Computed values

r2SCAN+rVV10//rev-vdW-DF2 run on reaction Ru(CH2CHCH2)2(cod)(g) + 39 O3(g) → Ru(s) + 14 CO2(g) + 39 O2(g) + 11 H2O(g), cod: 1,5-cyclooctadiene (remark: this method missed its lab check, putting depositions too far uphill) finished: electronic reaction energy = -150.96 eV, reaction free energy with each gas at 1 bar (200 °C) = -167.36 eV, reaction free energy with each gas at 1 bar (300 °C) = -170.91 eV, reaction free energy with each gas at 1 bar (400 °C) = -174.37 eV
ωB97M-V//PBE0-D3(BJ) run on gas-phase reaction CrF3 → CrF2 + F finished: bond dissociation enthalpy at 298 K = 443.6 kJ/mol, Gibbs energy of reaction at 298 K and 1 bar = 403 kJ/mol, Gibbs energy of reaction at 500 K and 1 bar = 375 kJ/mol, Gibbs energy of reaction at 700 K and 1 bar = 347 kJ/mol
rev-vdW-DF2 run on clean Pt(111), ordered monolayer of the thiol C12H26S (R-SH → RS* + ½ H2, R = dodecyl), Γ = 5 molecules nm⁻², 1/cell (remark: not checked against measurements) finished: reaction energy per molecule (from the uncoated surface and the gas, negative if favourable) = -2.34 eV, reaction energy per area (from the uncoated surface and the gas, negative if favourable) = -11.7 eV/nm², work function of the uncoated surface = 5.98 eV
r2SCAN+rVV10 run on α-cristobalite SiO2(101) surface with 4.9 single silanol groups per nm², B atom (in BCl2; bonded to 2 Cl, and to O of the surface) of the adsorbed product of the step O-H* + BCl3 → O-BCl2* + HCl, adsorbate coverage of 0.61 per nm² (remark: the product may have lower forms) finished: shortest bond length B-Cl = 1.75 Å, longest bond length B-Cl = 1.77 Å, bond length B-O (to the surface) = 1.34 Å, height above the adsorbate-free surface's top heavy atom = 0.9 Å
DFT (LDA) run on P42/nmc-phase ZrO2 whose cation sites are 3.12% Mg and whose O sites are 1.56% vacant, the vacancies compensating the dopant, Zr31MgO63 SQS supercell, one configuration, matched to the polar phase's (001) plane at -2% biaxial strain, own lowest-energy orientation (remark: the same calculation in r2SCAN+rVV10 missed its lab check) finished: mean static permittivity (at fixed strain) = 34.2, static permittivity normal to the film (at fixed strain, with its fourfold axis in the film's plane) = 43.1, lowest principal static permittivity (at fixed strain) = 21.0, middle principal static permittivity (at fixed strain) = 38.3, highest principal static permittivity (at fixed strain) = 43.4
DFT-HSE06 run on ZB indium arsenide, Ge_As finished: distance from the Ge atom to its nearest neighbour, In (charge 0) = 2.58 Å, displacement of the Ge atom from the lattice site (charge 0) = 0.01 Å
DFT-HSE06 run on hexagonal AlZr5Sb3 (space group No. 193), at the r2SCAN equilibrium geometry finished: ballistic conductance per area (across the (0001) plane) = 0.234 ×10¹⁵ S/m², ballistic conductance per area (across the (10-10) plane) = 0.220 ×10¹⁵ S/m², ballistic conductance per area (across the (11-20) plane) = 0.218 ×10¹⁵ S/m², ballistic conductance per area (across the (10-11) plane) = 0.235 ×10¹⁵ S/m²
r2SCAN+rVV10 with spin–orbit coupling run on bismuth adatom on free-standing single-layer 1T-PtS2 (remark: such values missed their lab check) finished: transition level above valence band (0/-1) = 1.58 eV, transition level below conduction band (0/-1) = 0.44 eV, transition level relative to the vacuum level (0/-1) = -5.02 eV
HSE06 on r2SCAN+rVV10 geometries run on Sr-site-substituted SrTiO3 in the perovskite structure (1 Ba per 4 f.u.), (111) film clamped to the lattice of SrRuO3, space group Pm (remark: not checked against measurements; for one orientation of the dopants) finished: computed band gap = 3.49 eV
HSE06-D3(BJ)//r2SCAN+rVV10 with a ωB97M-V cluster correction run on Ge(110), with one H on each top Ge atom, etch step (*Ge)(*GeH)GeF2 + HF(g) + H2O(g) → (*Ge)GeF3 + *GeH2 + H2O(g) (HF breaking the Ge-Ge chain bond, with H2O as the proton's relay; once the site has reacted with 1 HF), 1.36 nm² cell (remark: not checked against measurements) finished: co-adsorption energy of both molecules before reaction (negative if bound) = -0.82 eV, reaction energy (from the separated reactants to the separated products) = 0.04 eV, reaction energy (from the separated reactants to the adsorbed products, before desorption) = -0.21 eV, desorption energy of the gaseous product = 0.24 eV
optB88-vdW//rev-vdW-DF2 run on decomposition of adsorbed CHC to adsorbed CH and adsorbed atomic carbon on the W(110) surface (remark: the same calculation in rev-vdW-DF2 missed its lab check) finished: activation barrier from the adsorbed reactant = 1.34 eV
r2SCAN-D4//ωB97X-D3(BJ) run on gas-phase dissociation InMe2(NMe3) → InMe(NMe3) + CH3 (remark: not checked against measurements) finished: bond dissociation energy at 0 K = 1.24 eV
DFT-HSE06 run on HfO2 (space group Pca21), Cu on Hf's site (remark: less sure for a partly filled d or f shell; the host's gap may be too narrow; this method missed its lab check) finished: transition level above valence band (+1/-1) = 1.19 eV, transition level below conduction band (+1/-1) = 4.88 eV, transition level above valence band (-1/-2) = 1.47 eV, transition level below conduction band (-1/-2) = 4.60 eV, transition level above valence band (-2/-3) = 4.18 eV, transition level below conduction band (-2/-3) = 1.89 eV
PBEsol ΔSCF on HSE06 geometries run on monoclinic HfO2(001) slab supported on non-crystalline SiO2, O atom (bonded to 2 Si at 1.63 Å with an angle of 135°; 4.0 Å from the defect's centre; 4.5 Å into the amorphous SiO2 from the interface) at interstitial H (charge +1; 6.7 Å into the amorphous SiO2 from the interface) in a stack (remark: atoms' shifts narrowly missed their lab check; one small model of the interface; includes this model's interface dipole) finished: core-level O 1s binding-energy shift (relative to the mean line inside the monoclinic HfO2 without the defect) = 2.65 eV, initial-state part of the O 1s shift (relative to the mean line inside the monoclinic HfO2 without the defect) = 1.03 eV, final-state (screening) part of the O 1s shift (relative to the mean line inside the monoclinic HfO2 without the defect) = 1.62 eV
r2SCAN+rVV10 run on AlEt3 adsorbed on a free sheet of graphene, undissociated, 0.77 molecules/nm² finished: deformation energy of the surface = 0.00 eV, deformation energy of the adsorbate = 0.02 eV, interaction energy of the deformed adsorbate and surface = -0.71 eV, nonlocal dispersion term of the adsorption energy = -0.44 eV
RPBE ΔSCF on r2SCAN+rVV10 geometries run on bare CoSi2(111), ending in a Si-Co-Si trilayer, C atom (bonded to 2 H and O, and to Si of the surface) of intact adsorbed HCHO, coverage 0.91 per nm² (remark: not checked against measurements) finished: core-level C 1s binding-energy shift (relative to C bonded to 2 H and O in gaseous HCHO, after adding the adsorbate-free surface's work function) = -4.40 eV